We ran r2SCAN on monoclinic HgAgAsS3 (space group Cc, no. 9) (remark: signs depend on the cell's orientation) and found that its r13^ion is -13.1 pm/V, its r11^ion is -5.52 pm/V, its r51^ion is -5.53 pm/V, its r21^ion is 2.81 pm/V, its r53^ion is -4.37 pm/V and its r62^ion is 2.03 pm/V.
We ran r2SCAN on tetragonal Zn2Rh4MgGe (space group P4/mmm, no. 123) and found that its a-axis plasma energy is 5.8 eV and its c-axis plasma frequency is 5.4 eV.
We ran r2SCAN with spin–orbit coupling on KLi2As (space group Pmmn) and found that its Seebeck coefficient S (undoped, DOS scattering, 600 K) is -938 μV/K and its Seebeck coefficient S (undoped, DOS scattering, 900 K) is -640 μV/K.
We ran HSE06 with spin–orbit coupling on n-type conduction in monoclinic Al2CaSr2As4 (space group C2/m, no. 12) and found that its highest power factor normalised by the relaxation time at 300 K with a Seebeck coefficient of magnitude no less than 100 microvolts per K is 5.0 ×10¹⁰ W/(m K² s) and its highest power factor normalised by the relaxation time at 600 K with a Seebeck coefficient of magnitude no less than 100 microvolts per K is 18 ×10¹⁰ W/(m K² s).